| Formula | Space group | Case | Theory | Volume [Å³ per atom] |
|---|---|---|---|---|
| PbSnTeSe | No. 25 | -1% strain applied along the [100] axis | HSE06 | 31.4 |
| Sc3PdNi2 | No. 123 | - | vdW-DF3-opt1 | 15.9 |
| MgTiAg4 | No. 65 | -1.5% strain applied along the [100] axis | r²SCAN | 17.0 |
| ordered AlP0.5Sb0.5 | No. 26 | - | PET-MAD-S 1.6 (machine-learned potential) | 24.7 |